Simulation summary

RhCoAl2 (P4/mmm), P4/mmm order with 67% unlike pairs by PET-OMat-S (machine-learned potential) -> isotropic aggregate V<sub>S</sub> 3.551 km/s, Debye temperature Θ<sub>D</sub> from the average sound velocity 506.2 K
HgCd<sub>3</sub>Se<sub>2</sub>Te<sub>2</sub> (R3m, rhombohedral), biaxial ε<sub>∥</sub> = -2%, (10-10) plane by r2SCANh -> calculated minimum vertical band gap 0.679 eV
YRh<sub>2</sub>GaSi (P4/nmm, tetragonal) by r2SCAN meta-GGA -> enthalpy of formation -1.06 eV per atom
Ba<sub>2</sub>La<sub>2</sub>O<sub>5</sub> (P2<sub>1</sub>/c, monoclinic), biaxial ε<sub>∥</sub> = +1.5%, (001) plane by MGGAC -> calculated band-gap energy 4.45 eV
Sr5PbS6 (P-31m) by WC -> hole eff. mass (directional harmonic avg.) 0.619 m0
MoAs (P6<sub>3</sub>/mmc, hexagonal) by DFT (PBEsol) -> N(E) within ~0.4 eV of E<sub>F</sub> 0.508 states/eV per atom, arithmetic mean of the Voigt and Reuss shear moduli 118.6 GPa, Young's modulus (Voigt–Reuss–Hill average) 297.2 GPa, Poisson's ratio (Voigt–Reuss–Hill average) 0.253, longitudinal wave velocity of the polycrystalline aggregate 6.320 km/s, isotropic aggregate V<sub>S</sub> 3.632 km/s
Ge3Si3N8 (R3), +1.5% uniaxial strain along [0001] by GLLB-SC (remark: doubtful) -> hole eff. mass (directional harmonic avg.) 1.506 m0
TiTa2W4 (C2/m) by EAM (force field) -> arithmetic mean of the Voigt and Reuss shear moduli 107.6 GPa, Young's modulus (Voigt–Reuss–Hill average) 279.8 GPa, Poisson's ratio (Voigt–Reuss–Hill average) 0.300, longitudinal wave velocity of the polycrystalline aggregate 4.792 km/s, isotropic aggregate V<sub>S</sub> 2.562 km/s, Debye temperature Θ<sub>D</sub> from the average sound velocity 334.2 K